{"compound": "CdCo2P2", "space_group": "I4/mmm, No. 139", "system": "-0.75% biaxial strain in the (100) plane", "method": "MACE-MPA-0 (machine-learned potential)", "elastic strain energy [meV per atom]": 0.917, "⟨σ_∥⟩ (tension positive) [GPa]": -1.505}
{"compound": "LiNbO3-type ZnTiO3", "space_group": "R3c", "system": "+1.6% uniaxial strain along [1-100], other dimensions held", "method": "GGA-PBEsol", "elastic strain energy [meV per atom]": 2.562, "axial stress under uniaxial loading (tensile positive) [GPa]": 4.933}
{"compound": "InAuNiSn", "space_group": "P3m1, No. 156", "system": "+1.5% biaxial strain in the (11-20) plane", "method": "optB88-vdW", "remark": "doubtful", "elastic strain energy [meV per atom]": 2.945}
{"compound": "Cd4BeTe5", "space_group": "R3m", "system": "+2% uniaxial strain along [0001]", "method": "GGA-PBEsol", "elastic strain energy [meV per atom]": 2.432, "axial stress under uniaxial loading (tensile positive) [GPa]": 1.246}
{"compound": "SrLi2SiTe4", "space_group": "I-42m, No. 121", "system": "+2.4% biaxial strain in the (001) plane, other dimensions held", "method": "GGA-PBEsol", "elastic strain energy [meV per atom]": 7.173, "⟨σ_∥⟩ (tension positive) [GPa]": 1.542}
{"compound": "B3N2P", "space_group": "I-4m2, No. 119", "system": "+1.5% biaxial strain in the (110) plane, other dimensions held", "method": "r²SCAN", "elastic strain energy [meV per atom]": 7.051, "⟨σ_∥⟩ (tension positive) [GPa]": 10.05}
{"compound": "GeSi5", "space_group": "P3m1", "system": "-1.5% biaxial strain in the (0001) plane", "method": "GFN1-xTB (tight binding)", "elastic strain energy [meV per atom]": 5.747, "⟨σ_∥⟩ (tension positive) [GPa]": -2.804}
{"compound": "Cs2K2ZnP2", "space_group": "R-3m, No. 166", "system": "+1.5% biaxial strain in the (11-20) plane", "method": "PET-MAD-S 1.6 (machine-learned potential)", "elastic strain energy [meV per atom]": 1.689, "⟨σ_∥⟩ (tension positive) [GPa]": 0.447}
{"compound": "1T-SnSe2", "system": "+3% uniaxial strain along [11-20]", "method": "r²SCAN+rVV10", "elastic strain energy [meV per atom]": 6.703, "axial stress under uniaxial loading (tensile positive) [GPa]": 2.647}
{"compound": "ordered MgS0.6Se0.4", "space_group": "Cm, No. 8", "system": "-2.4% biaxial strain in the (001) plane", "method": "GGA-PBEsol", "elastic strain energy [meV per atom]": 5.347, "⟨σ_∥⟩ (tension positive) [GPa]": -1.508}
{"compound": "hcp Hf", "system": "+1% biaxial strain in the (10-10) plane, other dimensions held", "method": "PET-MAD-S 1.6 (machine-learned potential)", "elastic strain energy [meV per atom]": 2.876, "⟨σ_∥⟩ (tension positive) [GPa]": 2.017}
{"compound": "SiO2", "space_group": "C2, No. 5", "system": "-1.5% uniaxial strain along [100]", "method": "DFT-LDA", "elastic strain energy [meV per atom]": 0.490, "axial stress under uniaxial loading (tensile positive) [GPa]": -0.635}
{"compound": "chalcopyrite MgSiAs2", "system": "+3% biaxial strain in the (001) plane, other dimensions held", "method": "DFT-LDA", "elastic strain energy [meV per atom]": 18.03, "⟨σ_∥⟩ (tension positive) [GPa]": 3.989}
{"compound": "rutile SnO2", "system": "-3% uniaxial strain along [110]", "method": "r²SCAN", "elastic strain energy [meV per atom]": 13.66, "axial stress under uniaxial loading (tensile positive) [GPa]": -11.81}
{"compound": "CsRb3TeHI", "space_group": "Imm2, No. 44", "system": "+3% shear strain between [100] and [010]", "method": "r²SCAN", "elastic strain energy [meV per atom]": 0.723, "shearing stress (τ) [GPa]": 0.179}
{"compound": "In2Ti2O7", "space_group": "C2/m, No. 12", "system": "-3% biaxial strain in the (001) plane", "method": "GGA-PBEsol", "elastic strain energy [meV per atom]": 16.54, "⟨σ_∥⟩ (tension positive) [GPa]": -6.599}
{"compound": "ZnTe", "space_group": "F-43m, No. 216", "system": "+4.5% shear strain between [110] and [001]", "method": "r²SCAN", "elastic strain energy [meV per atom]": 6.082, "shearing stress (τ) [GPa]": 1.515}
{"compound": "ordered Mg0.75Zn0.25Se0.25Te0.75", "space_group": "Cm, No. 8", "system": "+0.75% biaxial strain in the (100) plane", "method": "PET-OMAD-S (machine-learned potential)", "elastic strain energy [meV per atom]": 0.751, "⟨σ_∥⟩ (tension positive) [GPa]": 0.520}
{"compound": "ordered Cs1.5Rb0.5Te", "space_group": "P-4m2, No. 115", "system": "+1.5% biaxial strain in the (001) plane", "method": "DFT-LDA", "elastic strain energy [meV per atom]": 1.410, "⟨σ_∥⟩ (tension positive) [GPa]": 0.300}
{"compound": "Zn6S5Te", "space_group": "Cm, No. 8", "system": "+2% uniaxial strain along [010], other dimensions held", "method": "GGA-PBEsol", "elastic strain energy [meV per atom]": 3.067, "axial stress under uniaxial loading (tensile positive) [GPa]": 2.355}
{"compound": "Cu3PS4", "space_group": "Pmn21, No. 31", "system": "-1.5% biaxial strain in the (010) plane", "method": "r²SCAN+D3(BJ)", "elastic strain energy [meV per atom]": 3.803, "⟨σ_∥⟩ (tension positive) [GPa]": -2.438}
{"compound": "Ba2SnPbO6", "space_group": "C2/m, No. 12", "system": "-2% uniaxial strain along [100]", "method": "GGA-PBEsol", "elastic strain energy [meV per atom]": 3.368, "axial stress under uniaxial loading (tensile positive) [GPa]": -3.656}
{"compound": "wurtzite AlN", "space_group": "P63mc, No. 186", "system": "-2.25% biaxial strain in the (11-20) plane, other dimensions held", "method": "GGA-PBEsol", "elastic strain energy [meV per atom]": 16.49, "⟨σ_∥⟩ (tension positive) [GPa]": -11.47}
{"compound": "ZrAuAl", "space_group": "P63/mmc, No. 194", "system": "+3% uniaxial strain along [11-20]", "method": "PET-OMAD-S (machine-learned potential)", "elastic strain energy [meV per atom]": 7.465, "axial stress under uniaxial loading (tensile positive) [GPa]": 4.407}